DFT-LDA predicts that the (10-10) surface of Nb2Ru (space group P-3m1, #164) (11.7 Å thick layer) has a density of electronic states g(E) within roughly 0.2 eV on either side of the Fermi level of 0.899 states/eV per atom.

PBEsol+SOC predicts that a chromium-for-vanadium substitution in Ta2VSi2 (space group P4/mbm, #127) (1 out of 6) (remark: doubtful) has a density of electronic states g(E) within roughly 0.4 eV on either side of the Fermi level of 0.640 states/eV per atom, a total magnetic moment per cell of 2.341 Bohr magnetons and a maximum atom-resolved spin moment of 1.791 Bohr magnetons.

r2SCAN+rVV10 gives the (010) surface of AgMnO4 (space group P2_1/c, #14) (12.5 Å thick layer) a VBM depth below vacuum of 6.57 eV.

r2SCAN meta-GGA predicts that a film, in (111) orientation, of Cs2MnBr6 (approximately 12 Å thick, indexed in the unit cell of the ordered structure) has a VBM depth below vacuum of 6.18 eV.

r2SCAN meta-GGA predicts that Sr2NH (space group P-3m1, #164) has a GH of 23.99 GPa, a VRH Young's modulus of 60.04 GPa, a C11 of 98.60 GPa, a C12 of 36.28 GPa, a C13 of 3.07 GPa and a C33 of 86.86 GPa.

rVV10 gives an ultrathin sheet of MnCoTe2 (space group P-4m2, #115) (3L) (remark: doubtful: the cells may be in different spin or electronic states, so their differences needn't come from the stated change) a maximum atom-resolved spin moment of 2.807 Bohr magnetons.

r2SCAN meta-GGA gives a rhenium-for-zirconium substitution in ZrO2 (space group Pca2_1, #29) (1 out of 8) a calculated widest band gap in the vicinity of the Fermi level of 1.689 eV and a calculated electronic gap between occupied and empty levels of 1.689 eV. Measurements on undoped ZrO2 (phase not stated) find a band gap of 5.8 eV.

HSE03+SOC gives TiPt2 (space group Immm, #71) a calculated Eg of 0.00 eV.

DFT (PBEsol) predicts that FePb2 (space group I4/mcm) has a volume per atom of 21.3 Å^3/atom.

PET-OMAD-S (machine-learned potential) gives the (001) surface of ZrBi (space group P4/nmm, #129) (6.3 Å thick layer) a surface formation energy of 0.28 J/m^2.

SevenNet-0 (machine-learned potential) predicts that Ba2Au (space group Fd-3m) has a ΔHf of -0.62 eV/atom.

r2SCAN+D3(BJ) gives a neutral selenium-on-sulfur antisite defect (site 2 of 2) in Cd5S3Se2 (space group C2, #5) (supercell size: 30 atoms) a calculated widest band gap in the vicinity of the Fermi level of 1.335 eV and a calculated electronic gap between occupied and empty levels of 1.335 eV.

DFT (PBEsol) predicts that a neutral barium-on-strontium antisite defect in BaSrZn2 (space group R3m, #160) (supercell size: 28 atoms) has a density of electronic states g(E) within roughly 0.4 eV on either side of the Fermi level of 0.957 states/eV per atom.

DFT (PBEsol) predicts that a niobium-for-lanthanum substitution in rhombohedral LaCuO3 (1 out of 8) has a density of electronic states g(E) within roughly 0.4 eV on either side of the Fermi level of 0.298 states/eV per atom.

r2SCAN meta-GGA gives a hydrogen-for-oxygen substitution (site 2 of 3) in ZrMoO5 (space group C2/c, #15) (1 out of 20) a lattice constant a of 8.253 angstrom, a lattice constant b of 8.277 angstrom, a unit cell dimension c of 7.701 angstrom, a mean dopant–nearest-neighbour distance of 1.701 angstrom and a volumetric strain based on volume per atom of 0.082 %.

SCAN+rVV10 gives the (001) surface of Ba5Sb4 (space group Cmce, #64) (18.0 Å thick layer) (remark: doubtful: it includes the strain energy of another functional's geometry) a surface formation energy of 0.50 J/m^2.